Simulation summary

compound	case	method	remark	result
bare amorphous InGaZnO4	C atom (bonded to 2 O, and to O of the surface) of intact adsorbed CO2, coverage 0.86 per nm²	HSE06 ΔSCF on r2SCAN+rVV10 geometries	its lab check passed, but had no case like this; one small patch, and a learned potential made the glass; a bond of the surface opens; less sure, as electrons probably drifted into a level that the hole pulls down	core-level C 1s binding energy (from the vacuum level of the adsorbate-free surface, calibrated to one measured line) 296.09 eV
(101) face of alpha-cristobalite SiO2 carrying 4.9 hydroxyls per square nanometre as single silanols	C atom (in C12H31MoN4; bonded to 3 H and N; one of 4 alike) of the adsorbed product of the step O-H* + Mo(NtBu)2(NMe2)2 → O-Mo(NtBu)(NHtBu)(NMe2)2*, coverage 0.61 per nm²	HSE06 ΔSCF on r2SCAN+rVV10 geometries	its lab check passed, but had no case like this; the product may have lower forms	core-level C 1s binding energy (from the vacuum level of the adsorbate-free surface, calibrated to one measured line) 290.67 eV
clean (001) face of TiSi2 in the C54 structure	C atom (in C3H9Pt; bonded to 3 H and Pt) of reacted Pt(MeCp)Me3 (split into C3H9Pt (on Si and Ti) and C6H7 (on Ti)), coverage 0.64 per nm²	RPBE ΔSCF on r2SCAN+rVV10 geometries	its lab check passed, but had no case like this; the thin slab distorts; the surface is metastable, as it has a lower form; other products may be lower	core-level C 1s binding energy (from the Fermi level, calibrated to one measured line) 283.79 eV
clean, distorted cubic TaN(100) surface	C atom (in C5H7O; bonded to 3 H and C; one of 2 alike) of reacted acetylacetone (enol) (split into C5H7O (on Ta) and OH (on Ta)), coverage 0.65 per nm²	r2SCAN ΔSCF on r2SCAN+rVV10 geometries	its lab check passed, but had no case like this; the thin slab distorts; the surface is metastable, as it has a lower form; the slab is probably too thin, so it may be 0.4 eV off; other products may be lower	core-level C 1s binding energy (from the Fermi level, calibrated to one measured line) 284.79 eV
clean Ir(111) surface	C atom (in C3H9AlN; bonded to 3 H and N; one of 3 alike) of reacted AlH3(NMe3) (split into C3H9AlN (on Ir) and 3 × H (on Ir)), coverage 0.98 per nm²	r2SCAN ΔSCF on r2SCAN+rVV10 geometries	its lab check passed, but had no case like this; other products may be lower; the hole is probably overscreened in this small cell; a charge-transfer final state, so the main line may lie higher	core-level C 1s binding energy (from the Fermi level, calibrated to one measured line) 287.74 eV
gaseous propene	C atom (bonded to H and 2 C), isolated molecule	PBEsol ΔSCF on r2SCAN+rVV10 geometries	-	core-level C 1s binding energy (from the vacuum level, calibrated to one measured line) 290.86 eV; core-level C 1s binding-energy shift (relative to C bonded to 4 H in gaseous CH4) 0.02 eV
clean Rh(111) surface	C atom (in C4MoO4; bonded to O and Mo; one of 2 alike) of reacted Mo(CO)6 (split into C4MoO4 (on Rh) and 2 × CO (on Rh)), coverage 1.01 per nm²	r2SCAN ΔSCF on r2SCAN+rVV10 geometries	its lab check passed, but had no case like this; other products may be lower	core-level C 1s binding energy (from the Fermi level, calibrated to one measured line) 285.10 eV
Si(100)-(2×1), with one Cl on each dimer atom	C atom (in C6H10; bonded to 2 H and 2 C; one of 2 alike) of reacted 3-hexyne (turned into C6H10Cl (with Cl from the slab, on Si)), coverage 0.85 per nm²	PBEsol ΔSCF on r2SCAN+rVV10 geometries	other products may be lower	core-level C 1s binding energy (from the vacuum level of the adsorbate-free surface, calibrated to one measured line) 290.02 eV